Simulation summary

* Bi2W2O9 [Pbcn]: DFT (r2SCAN) VB1–VB2 splitting 0.00 eV
* Na2Ag2HfSe4 [#12]: DFT (r2SCAN) VB1–VB2 splitting 0.37 eV
* LaYS3 (lanthanum yttrium sulfide) [#11]: r2SCAN+rVV10 VB1–VB2 splitting 0.41 eV
* Na3Ba3SbAs2 [#189]: r2SCAN+rVV10 VB1–VB2 splitting 0.14 eV
* C14H13F3O5 [P-1]: r2SCAN+rVV10 VB1–VB2 splitting 0.18 eV
* Cs2CaIBr3 [Immm]: r2SCAN+rVV10 VB1–VB2 splitting 0.00 eV
* Rb2K2HgSb2 [#166]: r2SCAN+rVV10 VB1–VB2 splitting 0.00 eV
* Cs3Sm3ZrS8 [R-3m]: r2SCAN+rVV10 VB1–VB2 splitting 0.00 eV
* Ba8As5Cl [#82]: r2SCAN+rVV10 VB1–VB2 splitting 0.00 eV
* C12H15N3S2 [#9]: r2SCAN+rVV10 VB1–VB2 splitting 0.00 eV
* Zn5Al2S8 [#119]: DFT (r2SCAN) VB1–VB2 splitting 0.00 eV
* NaPaS3 [#148]: r2SCAN+rVV10 VB1–VB2 splitting 0.00 eV